DFT results

We ran rVV10 on C10HgMn2O10 [P-1] (+4.5% biaxial strain in the (010) plane, other dimensions held) and found that its strain energy E$_s$ is 4.276 meV per atom and its average of the two in-plane principal stresses (tension taken as positive) is 0.786 GPa.
When Sn2S3Se [C2/m] (+1% biaxial strain in the (001) plane) is calculated with r2SCAN+D3(BJ), the strain energy E$_s$ is 1.152 meV per atom and the average of the two in-plane principal stresses (tension taken as positive) is 0.812 GPa.
We ran Tersoff (force field) on SC16 gallium arsenide [Pa$\bar{3}$] (uniaxially strained by -4.5% along [111], zero transverse strain) and found that its strain energy E$_s$ is 3.137 meV per atom and its stress along the uniaxial loading direction (positive for tension) is -2.391 GPa.
We ran N12 on LaSc$_3$As$_4$Se$_4$ [Pm] (+2.25% biaxial strain parallel to (010)) and found that its strain energy E$_s$ is 7.906 meV per atom and its average of the two in-plane principal stresses (tension taken as positive) is 2.870 GPa.
When K$_2$TlPO$_4$ [Imm2] (+1.5% equibiaxial strain in (001), other strain components zero) is calculated with DFT-r2SCAN, the strain energy E$_s$ is 1.630 meV per atom and the average of the two in-plane principal stresses (tension taken as positive) is 1.273 GPa.
When Cs$_2$RbTl$_3$I$_6$ [C2/m] (-3.6% biaxial strain parallel to (001)) is calculated with PET-OMat-S (machine-learned potential), the strain energy E$_s$ is 5.219 meV per atom and the average of the two in-plane principal stresses (tension taken as positive) is -0.471 GPa.
We ran SevenNet-0 (machine-learned potential) on Ag$_9$Cu$_3$Sn$_4$ [Pm] (-1.5% biaxial strain parallel to (010)) and found that its strain energy E$_s$ is 1.650 meV per atom and its average of the two in-plane principal stresses (tension taken as positive) is -0.975 GPa.
We ran PET-OMat-S (machine-learned potential) on Ta$_3$NbN$_4$ [Imm2] (+1% equibiaxial strain in (010), other strain components zero) and found that its strain energy E$_s$ is 5.632 meV per atom and its average of the two in-plane principal stresses (tension taken as positive) is 7.934 GPa.